Simulation summary

1. rocksalt cobalt monoxide: BEEF-vdW (remark: in its own antiferromagnetic order) net spin moment 0.00 μB/atom
2. hcp gadolinium metal (P6₃/mmc): optB88-vdW single-crystal elastic constant C33 73.0 GPa, single-crystal elastic constant C44 19.6 GPa, single-crystal elastic constant C66 22.8 GPa; vs experiment: C33 = 71.91 GPa (hexagonal, single crystal, 298 K), C44 = 20.7 GPa (hcp, single crystal, 298 K)